DFT results

Calculations on coherently strained Co on Cu(110) with PBEsol (remark: the same calculation in r2SCAN+rVV10 missed its lab check on wetting) yield a formation energy per atom of monolayer 1 relative to the unstrained bulk metal (negative = wetting) of 0.98 eV, a ΔEf (ML 2) per atom vs. unstrained bulk metal of -0.15 eV, a ΔEf (ML 3) per atom vs. unstrained bulk metal of 0.03 eV, a change in surface energy on adding the first monolayer, relative to the bulk metal of 1.76 J m-2, a monolayer binding energy per adatom, relative to atoms in vacuum, for the first ML (> 0 if bound) of 4.83 eV and an E_buried − E_overlayer per film atom, for the first monolayer under the top substrate layer of -0.38 eV.
Calculations on coherently strained Ag on Hf(0001) with rev-vdW-DF2 (remark: the same calculation in r2SCAN+rVV10 missed its lab check on wetting) yield a formation energy per atom of monolayer 1 relative to the unstrained bulk metal (negative = wetting) of -0.45 eV, a ΔEf (ML 2) per atom vs. unstrained bulk metal of 0.12 eV, a ΔEf (ML 3) per atom vs. unstrained bulk metal of 0.16 eV, a change in surface energy on adding the first monolayer, relative to the bulk metal of -0.82 J m-2, a monolayer binding energy per adatom, relative to atoms in vacuum, for the first ML (> 0 if bound) of 3.22 eV and an E_buried − E_overlayer per film atom, for the first monolayer under the top substrate layer of 0.90 eV.
With rev-vdW-DF2, we obtain for coherently strained Ag on Ta(100) (remark: the same calculation in r2SCAN+rVV10 missed its lab check on wetting) a formation energy per atom of monolayer 1 relative to the unstrained bulk metal (negative = wetting) of -0.51 eV, a ΔEf (ML 2) per atom vs. unstrained bulk metal of -0.16 eV, a ΔEf (ML 3) per atom vs. unstrained bulk metal of 0.06 eV, a change in surface energy on adding the first monolayer, relative to the bulk metal of -0.75 J m-2, a monolayer binding energy per adatom, relative to atoms in vacuum, for the first ML (> 0 if bound) of 3.27 eV and an E_buried − E_overlayer per film atom, for the first monolayer under the top substrate layer of 2.26 eV.
With RPBE, we obtain for pseudomorphic Re on clean ZrN(100) (remark: the same calculation in r2SCAN+rVV10 missed its lab check on wetting) a formation energy per atom of monolayer 1 relative to the unstrained bulk metal (negative = wetting) of 2.68 eV, a ΔEf (ML 2) per atom vs. unstrained bulk metal of -1.00 eV, a ΔEf (ML 3) per atom vs. unstrained bulk metal of 0.51 eV, a change in surface energy on adding the first monolayer, relative to the bulk metal of 4.10 J m-2 and a monolayer binding energy per adatom, relative to atoms in vacuum, for the first ML (> 0 if bound) of 4.36 eV.
Calculations on pseudomorphic Ta on bare TiC(100) with PBEsol (remark: the same calculation in r2SCAN+rVV10 missed its lab check on wetting) yield a formation energy per atom of monolayer 1 relative to the unstrained bulk metal (negative = wetting) of 0.78 eV, a ΔEf (ML 2) per atom vs. unstrained bulk metal of 0.22 eV, a ΔEf (ML 3) per atom vs. unstrained bulk metal of 0.00 eV, a change in surface energy on adding the first monolayer, relative to the bulk metal of 1.33 J m-2 and a monolayer binding energy per adatom, relative to atoms in vacuum, for the first ML (> 0 if bound) of 8.16 eV.
With PBEsol, we obtain for coherently strained V on Pd(110) (remark: the same calculation in r2SCAN+rVV10 missed its lab check on wetting) a formation energy per atom of monolayer 1 relative to the unstrained bulk metal (negative = wetting) of -0.09 eV, a ΔEf (ML 2) per atom vs. unstrained bulk metal of 0.49 eV, a ΔEf (ML 3) per atom vs. unstrained bulk metal of -0.41 eV, a change in surface energy on adding the first monolayer, relative to the bulk metal of -0.13 J m-2 and an E_buried − E_overlayer per film atom, for the first monolayer under the top substrate layer of -0.69 eV.
With r2SCAN+rVV10, we obtain for coherently strained Pt on W(110) (remark: this method missed its lab check on wetting) a formation energy per atom of monolayer 1 relative to the unstrained bulk metal (negative = wetting) of -1.05 eV, a ΔEf (ML 2) per atom vs. unstrained bulk metal of 0.02 eV, a ΔEf (ML 3) per atom vs. unstrained bulk metal of 0.21 eV, a change in surface energy on adding the first monolayer, relative to the bulk metal of -2.39 J m-2, a monolayer binding energy per adatom, relative to atoms in vacuum, for the first ML (> 0 if bound) of 7.16 eV and an E_buried − E_overlayer per film atom, for the first monolayer under the top substrate layer of 1.03 eV.
With PBEsol, we obtain for pseudomorphic Nb on bare cubic TaN(100) (remark: the same calculation in r2SCAN+rVV10 missed its lab check on wetting; depends on the slab's thickness, as the crystal is unstable; a soft, vacancy-free slab, unlike the real crystal; the slab's layers can slide, which moves energies by 0.2 eV) a formation energy per atom of monolayer 1 relative to the unstrained bulk metal (negative = wetting) of 0.42 eV, a ΔEf (ML 2) per atom vs. unstrained bulk metal of 0.07 eV and a change in surface energy on adding the first monolayer, relative to the bulk metal of 0.70 J m-2.
With rev-vdW-DF2, we obtain for coherently strained Ag on W(100) (remark: the same calculation in r2SCAN+rVV10 missed its lab check on wetting) a formation energy per atom of monolayer 1 relative to the unstrained bulk metal (negative = wetting) of -0.57 eV, a ΔEf (ML 2) per atom vs. unstrained bulk metal of -0.06 eV, a ΔEf (ML 3) per atom vs. unstrained bulk metal of 0.02 eV, a change in surface energy on adding the first monolayer, relative to the bulk metal of -0.90 J m-2, a monolayer binding energy per adatom, relative to atoms in vacuum, for the first ML (> 0 if bound) of 3.33 eV and an E_buried − E_overlayer per film atom, for the first monolayer under the top substrate layer of 3.19 eV.
Calculations on coherently strained Ti on Nb(110) with RPBE (remark: the same calculation in r2SCAN+rVV10 missed its lab check on wetting) yield a formation energy per atom of monolayer 1 relative to the unstrained bulk metal (negative = wetting) of -0.08 eV, a ΔEf (ML 2) per atom vs. unstrained bulk metal of 0.02 eV, a ΔEf (ML 3) per atom vs. unstrained bulk metal of 0.07 eV, a change in surface energy on adding the first monolayer, relative to the bulk metal of -0.16 J m-2, a monolayer binding energy per adatom, relative to atoms in vacuum, for the first ML (> 0 if bound) of 4.89 eV and an E_buried − E_overlayer per film atom, for the first monolayer under the top substrate layer of 0.17 eV.
Calculations on pseudomorphic ruthenium on a bare WC (0001) surface terminated by tungsten with rev-vdW-DF2 (remark: the same calculation in r2SCAN+rVV10 missed its lab check on wetting) yield a formation energy per atom of monolayer 1 relative to the unstrained bulk metal (negative = wetting) of -0.38 eV, a ΔEf (ML 2) per atom vs. unstrained bulk metal of 0.58 eV, a ΔEf (ML 3) per atom vs. unstrained bulk metal of 0.17 eV, a change in surface energy on adding the first monolayer, relative to the bulk metal of -0.82 J m-2 and a monolayer binding energy per adatom, relative to atoms in vacuum, for the first ML (> 0 if bound) of 7.54 eV.
With PBEsol, we obtain for pseudomorphic Al on clean ZrN(100) (remark: the same calculation in r2SCAN+rVV10 missed its lab check on wetting) a formation energy per atom of monolayer 1 relative to the unstrained bulk metal (negative = wetting) of 0.06 eV, a ΔEf (ML 2) per atom vs. unstrained bulk metal of 0.13 eV, a ΔEf (ML 3) per atom vs. unstrained bulk metal of 0.18 eV, a change in surface energy on adding the first monolayer, relative to the bulk metal of 0.10 J m-2 and a monolayer binding energy per adatom, relative to atoms in vacuum, for the first ML (> 0 if bound) of 3.75 eV.
Calculations on coherently strained Pd on Re(0001) with RPBE (remark: the same calculation in r2SCAN+rVV10 missed its lab check on wetting; this method wrongly makes the bulk metal magnetic) yield a formation energy per atom of monolayer 1 relative to the unstrained bulk metal (negative = wetting) of -0.60 eV, a ΔEf (ML 2) per atom vs. unstrained bulk metal of -0.12 eV, a ΔEf (ML 3) per atom vs. unstrained bulk metal of 0.10 eV and a change in surface energy on adding the first monolayer, relative to the bulk metal of -1.44 J m-2.
With RPBE, we obtain for coherently strained Os on W(100) (remark: the same calculation in r2SCAN+rVV10 missed its lab check on wetting) a formation energy per atom of monolayer 1 relative to the unstrained bulk metal (negative = wetting) of -0.51 eV, a ΔEf (ML 2) per atom vs. unstrained bulk metal of 1.14 eV, a ΔEf (ML 3) per atom vs. unstrained bulk metal of 0.73 eV, a change in surface energy on adding the first monolayer, relative to the bulk metal of -0.81 J m-2, a monolayer binding energy per adatom, relative to atoms in vacuum, for the first ML (> 0 if bound) of 8.11 eV and an E_buried − E_overlayer per film atom, for the first monolayer under the top substrate layer of 0.91 eV.
Calculations on pseudomorphic Co on Re(0001) with r2SCAN+rVV10 (remark: this method missed its lab check on wetting; the reference is hcp Co, though this method puts fcc lower) yield a formation energy per atom of monolayer 1 relative to the unstrained bulk metal (negative = wetting) of 0.08 eV, a ΔEf (ML 2) per atom vs. unstrained bulk metal of 0.14 eV, a ΔEf (ML 3) per atom vs. unstrained bulk metal of 0.26 eV and a change in surface energy on adding the first monolayer, relative to the bulk metal of 0.21 J m-2.
With RPBE, we obtain for pseudomorphic Rh on TiN(111), with a full layer of O in the places of the next N (remark: the same calculation in r2SCAN+rVV10 missed its lab check on wetting; an idealized termination) a formation energy per atom of monolayer 1 relative to the unstrained bulk metal (negative = wetting) of 1.98 eV, a ΔEf (ML 2) per atom vs. unstrained bulk metal of -0.01 eV, a ΔEf (ML 3) per atom vs. unstrained bulk metal of 0.24 eV, a change in surface energy on adding the first monolayer, relative to the bulk metal of 4.11 J m-2 and a monolayer binding energy per adatom, relative to atoms in vacuum, for the first ML (> 0 if bound) of 3.01 eV.
With RPBE, we obtain for pseudomorphic Nb on clean TiN(100) (remark: the same calculation in r2SCAN+rVV10 missed its lab check on wetting) a formation energy per atom of monolayer 1 relative to the unstrained bulk metal (negative = wetting) of 0.80 eV, a ΔEf (ML 2) per atom vs. unstrained bulk metal of 0.14 eV, a ΔEf (ML 3) per atom vs. unstrained bulk metal of 0.22 eV, a change in surface energy on adding the first monolayer, relative to the bulk metal of 1.44 J m-2 and a monolayer binding energy per adatom, relative to atoms in vacuum, for the first ML (> 0 if bound) of 5.59 eV.
With rev-vdW-DF2, we obtain for coherently strained Au on Nb(110) (remark: the same calculation in r2SCAN+rVV10 missed its lab check on wetting) a formation energy per atom of monolayer 1 relative to the unstrained bulk metal (negative = wetting) of -0.76 eV, a ΔEf (ML 2) per atom vs. unstrained bulk metal of -0.11 eV, a ΔEf (ML 3) per atom vs. unstrained bulk metal of 0.06 eV, a change in surface energy on adding the first monolayer, relative to the bulk metal of -1.59 J m-2, a monolayer binding energy per adatom, relative to atoms in vacuum, for the first ML (> 0 if bound) of 4.13 eV and an E_buried − E_overlayer per film atom, for the first monolayer under the top substrate layer of 0.91 eV.
With PBEsol, we obtain for coherently strained Ti on Mg(0001) (remark: the same calculation in r2SCAN+rVV10 missed its lab check on wetting) a formation energy per atom of monolayer 1 relative to the unstrained bulk metal (negative = wetting) of 1.27 eV, a ΔEf (ML 2) per atom vs. unstrained bulk metal of -0.20 eV, a change in surface energy on adding the first monolayer, relative to the bulk metal of 2.34 J m-2, a monolayer binding energy per adatom, relative to atoms in vacuum, for the first ML (> 0 if bound) of 4.55 eV and an E_buried − E_overlayer per film atom, for the first monolayer under the top substrate layer of -0.57 eV.
Calculations on coherently strained Ti on V(100) with r2SCAN+rVV10 (remark: this method missed its lab check on wetting; the slab's magnetism may be an artefact) yield a formation energy per atom of monolayer 1 relative to the unstrained bulk metal (negative = wetting) of -0.48 eV, a ΔEf (ML 2) per atom vs. unstrained bulk metal of 0.17 eV, a change in surface energy on adding the first monolayer, relative to the bulk metal of -0.87 J m-2, a monolayer binding energy per adatom, relative to atoms in vacuum, for the first ML (> 0 if bound) of 5.35 eV and an E_buried − E_overlayer per film atom, for the first monolayer under the top substrate layer of 0.68 eV.
Calculations on coherently strained Ir on Mo(110) with rev-vdW-DF2 (remark: the same calculation in r2SCAN+rVV10 missed its lab check on wetting) yield a formation energy per atom of monolayer 1 relative to the unstrained bulk metal (negative = wetting) of -0.42 eV, a ΔEf (ML 2) per atom vs. unstrained bulk metal of 0.53 eV, a ΔEf (ML 3) per atom vs. unstrained bulk metal of 0.26 eV, a change in surface energy on adding the first monolayer, relative to the bulk metal of -0.96 J m-2, a monolayer binding energy per adatom, relative to atoms in vacuum, for the first ML (> 0 if bound) of 8.13 eV and an E_buried − E_overlayer per film atom, for the first monolayer under the top substrate layer of 0.41 eV.
Calculations on pseudomorphic Fe on Mo(100) with PBEsol (remark: the same calculation in r2SCAN+rVV10 missed its lab check on wetting) yield a formation energy per atom of monolayer 1 relative to the unstrained bulk metal (negative = wetting) of -0.17 eV, a ΔEf (ML 2) per atom vs. unstrained bulk metal of 0.16 eV, a ΔEf (ML 3) per atom vs. unstrained bulk metal of 0.17 eV, a change in surface energy on adding the first monolayer, relative to the bulk metal of -0.28 J m-2, a monolayer binding energy per adatom, relative to atoms in vacuum, for the first ML (> 0 if bound) of 5.83 eV and an E_buried − E_overlayer per film atom, for the first monolayer under the top substrate layer of 0.50 eV.
With rev-vdW-DF2, we obtain for coherently strained Pt on Os(0001) (remark: the same calculation in r2SCAN+rVV10 missed its lab check on wetting) a formation energy per atom of monolayer 1 relative to the unstrained bulk metal (negative = wetting) of -0.65 eV, a ΔEf (ML 2) per atom vs. unstrained bulk metal of 0.00 eV, a ΔEf (ML 3) per atom vs. unstrained bulk metal of 0.08 eV, a change in surface energy on adding the first monolayer, relative to the bulk metal of -1.60 J m-2 and an E_buried − E_overlayer per film atom, for the first monolayer under the top substrate layer of 1.13 eV.
Calculations on coherently strained V on Al(111) with PBEsol (remark: the same calculation in r2SCAN+rVV10 missed its lab check on wetting) yield a formation energy per atom of monolayer 1 relative to the unstrained bulk metal (negative = wetting) of 1.04 eV, a ΔEf (ML 2) per atom vs. unstrained bulk metal of -0.21 eV, a ΔEf (ML 3) per atom vs. unstrained bulk metal of 0.14 eV, a change in surface energy on adding the first monolayer, relative to the bulk metal of 2.39 J m-2 and an E_buried − E_overlayer per film atom, for the first monolayer under the top substrate layer of -1.15 eV.
Calculations on coherently strained Ir on Au(100) with r2SCAN+rVV10 (remark: this method missed its lab check on wetting) yield a formation energy per atom of monolayer 1 relative to the unstrained bulk metal (negative = wetting) of 2.02 eV, a ΔEf (ML 2) per atom vs. unstrained bulk metal of -0.32 eV, a ΔEf (ML 3) per atom vs. unstrained bulk metal of 0.32 eV, a change in surface energy on adding the first monolayer, relative to the bulk metal of 3.85 J m-2, a monolayer binding energy per adatom, relative to atoms in vacuum, for the first ML (> 0 if bound) of 5.56 eV and an E_buried − E_overlayer per film atom, for the first monolayer under the top substrate layer of -0.73 eV.
Calculations on coherently strained Mo on Rh(110) with PBEsol (remark: the same calculation in r2SCAN+rVV10 missed its lab check on wetting) yield a formation energy per atom of monolayer 1 relative to the unstrained bulk metal (negative = wetting) of 0.05 eV, a ΔEf (ML 2) per atom vs. unstrained bulk metal of 0.30 eV, a ΔEf (ML 3) per atom vs. unstrained bulk metal of 0.32 eV, a change in surface energy on adding the first monolayer, relative to the bulk metal of 0.07 J m-2, a monolayer binding energy per adatom, relative to atoms in vacuum, for the first ML (> 0 if bound) of 7.07 eV and an E_buried − E_overlayer per film atom, for the first monolayer under the top substrate layer of -0.68 eV.
Calculations on coherently strained Ru on Ti(0001) with r2SCAN+rVV10 (remark: this method missed its lab check on wetting; the slab's magnetism may be an artefact; includes a change of the substrate itself) yield a formation energy per atom of monolayer 1 relative to the unstrained bulk metal (negative = wetting) of -0.35 eV, a ΔEf (ML 2) per atom vs. unstrained bulk metal of 1.07 eV, a change in surface energy on adding the first monolayer, relative to the bulk metal of -0.75 J m-2, a monolayer binding energy per adatom, relative to atoms in vacuum, for the first ML (> 0 if bound) of 7.02 eV and an E_buried − E_overlayer per film atom, for the first monolayer under the top substrate layer of -0.22 eV.
With RPBE, we obtain for coherently strained W on V(110) (remark: the same calculation in r2SCAN+rVV10 missed its lab check on wetting) a formation energy per atom of monolayer 1 relative to the unstrained bulk metal (negative = wetting) of 0.17 eV, a ΔEf (ML 2) per atom vs. unstrained bulk metal of 0.27 eV, a ΔEf (ML 3) per atom vs. unstrained bulk metal of 0.23 eV, a change in surface energy on adding the first monolayer, relative to the bulk metal of 0.43 J m-2, a monolayer binding energy per adatom, relative to atoms in vacuum, for the first ML (> 0 if bound) of 7.48 eV and an E_buried − E_overlayer per film atom, for the first monolayer under the top substrate layer of -0.08 eV.
Calculations on pseudomorphic W on bare WC(0001), ending in W with PBEsol (remark: the same calculation in r2SCAN+rVV10 missed its lab check on wetting) yield a formation energy per atom of monolayer 1 relative to the unstrained bulk metal (negative = wetting) of 0.59 eV, a ΔEf (ML 2) per atom vs. unstrained bulk metal of 0.14 eV, a ΔEf (ML 3) per atom vs. unstrained bulk metal of 0.35 eV, a change in surface energy on adding the first monolayer, relative to the bulk metal of 1.29 J m-2 and a monolayer binding energy per adatom, relative to atoms in vacuum, for the first ML (> 0 if bound) of 8.55 eV.
Calculations on coherently strained Pd on Ir(100) with r2SCAN+rVV10 (remark: this method missed its lab check on wetting; this method wrongly makes the bulk metal magnetic) yield a formation energy per atom of monolayer 1 relative to the unstrained bulk metal (negative = wetting) of -0.55 eV, a ΔEf (ML 2) per atom vs. unstrained bulk metal of -0.03 eV, a ΔEf (ML 3) per atom vs. unstrained bulk metal of 0.06 eV and a change in surface energy on adding the first monolayer, relative to the bulk metal of -1.21 J m-2.
With rev-vdW-DF2, we obtain for coherently strained Hf on Mo(100) (remark: the same calculation in r2SCAN+rVV10 missed its lab check on wetting) a formation energy per atom of monolayer 1 relative to the unstrained bulk metal (negative = wetting) of -1.18 eV, a ΔEf (ML 2) per atom vs. unstrained bulk metal of 0.07 eV, a ΔEf (ML 3) per atom vs. unstrained bulk metal of 0.09 eV, a change in surface energy on adding the first monolayer, relative to the bulk metal of -1.90 J m-2, a monolayer binding energy per adatom, relative to atoms in vacuum, for the first ML (> 0 if bound) of 7.66 eV and an E_buried − E_overlayer per film atom, for the first monolayer under the top substrate layer of 1.29 eV.
With PBEsol, we obtain for pseudomorphic Ni on graphene (remark: the same calculation in r2SCAN+rVV10 missed its lab check on wetting) a formation energy per atom of monolayer 1 relative to the unstrained bulk metal (negative = wetting) of 1.50 eV, a ΔEf (ML 2) per atom vs. unstrained bulk metal of -0.03 eV, a ΔEf (ML 3) per atom vs. unstrained bulk metal of 0.02 eV, a change in surface energy on adding the first monolayer, relative to the bulk metal of 4.58 J m-2 and a monolayer binding energy per adatom, relative to atoms in vacuum, for the first ML (> 0 if bound) of 3.96 eV.